DFT (r2SCAN) gives N₆Y₅Zr (C2/m) a ΔH_f of -2.0 eV atom⁻¹. r2SCAN+U gives AsBa₇O₄₈W₁₆ (P1) a ΔH_f of -2.4 eV atom⁻¹.